Task: estimate the DFT-r2SCAN result for Ca2MgPd13Si2 (116) (I4mm).
Answer: surface energy 1.45 J/m2

Task: estimate the DFT-HSE06 result for N2ScY (Pna21).
Answer: computed least direct gap 1.90 eV and computed band gap with spin-orbit coupling 1.74 eV